First-principles data

| Formula | Space group | Functional | Average distance from N to its 6 nearest neighbors [angstrom] |
|---|---|---|---|
| Sc3S2N | Immm | GGA-PBE | 2.341 |